Within r²SCAN, tetragonal Sr2RuRh3Si4 (space group P-4m2) is found to have a mean atoms-in-molecules (AIM) charge on Sr of 1.39 e, a mean atoms-in-molecules (AIM) charge on Ru of -0.98 e, a mean atoms-in-molecules (AIM) charge on Rh of -1.01 e and a mean atoms-in-molecules (AIM) charge on Si of 0.31 e.
Within r²SCAN, monoclinic Au8Ga2Sn (space group C2/m) is found to have a Sn 5s PDOS per atom integrated over occupied states of 1.7, an occupied Sn 5s band centre relative to EF of -7.36 eV, a Sn 5p PDOS per atom integrated over occupied states of 2.7 and an occupied Sn 5p band centre relative to EF of -3.86 eV.
orthorhombic K2Pa2S5 (space group Cmce) was studied in r²SCAN+rVV10, where its magnetic moment per atom equals 0.22 μ_B/atom.
Within r²SCAN+rVV10, triclinic C16H16CuN2O5 (space group P-1) is found to have a Vzz(Cu) of -11.7 ×10²¹ V/m², a Cu quadrupolar asymmetry parameter ηQ of 0.40, a Cu quadrupolar coupling constant CQ (absolute value) of 62.2 MHz and a highest Cu NQR frequency of 31.9 MHz.
orthorhombic SrSnO3 (space group Imma) was studied in r²SCAN, where its mean atoms-in-molecules (AIM) charge on Sr equals 1.63 e, its mean atoms-in-molecules (AIM) charge on Sn equals 2.59 e and its mean atoms-in-molecules (AIM) charge on O equals -1.41 e.
orthorhombic WPd3 (space group Pmmn) was studied in r²SCAN, where its reflectance at 450 nm equals 62 %, its reflectance at 550 nm equals 61 %, its reflectance at 633 nm equals 59 % and its reflectance at 650 nm equals 59 %.
GaH2Br5 (space group P1) was studied in r²SCAN+rVV10, where its Ga 4s PDOS per atom integrated over occupied states equals 1.0, its band center ε_4s − E_VBM of occupied Ga states equals -7.15 eV, its Ga 4p PDOS per atom integrated over occupied states equals 1.6, its H 1s PDOS per atom integrated over occupied states equals 0.6, its band center ε_1s − E_VBM of occupied H states equals -4.97 eV and its Br 4p PDOS per atom integrated over occupied states equals 5.2.
rhombohedral CaYbSbI (space group R3m) was studied in r²SCAN+rVV10, where its real dielectric function ε1(633 nm) equals 9.0 and its absorptive part ε2 of the complex permittivity for 633 nm light equals 2.4.